{"compound": "orthorhombic W2TaTi", "space_group": "Pmmm", "method": "HSE06", "formation energy [eV/atom]": 0.03}
{"compound": "monoclinic Rb2HOCl", "space_group": "P21/m", "method": "r2SCAN", "mean electron effective mass [m_e]": 0.44}
{"compound": "cubic MoSe2 (molybdenum diselenide)", "space_group": "Pa-3", "method": "PBEsol", "net magnetic moment [μB/atom]": 0.62}
{"compound": "monoclinic ordered Cd0.25Zn0.75S0.5Se0.5", "space_group": "Pm", "method": "PET-MAD-S 1.6 (machine-learned potential)", "lowest optical phonon at the zone centre (negative if imaginary) [cm⁻¹]": 50.08}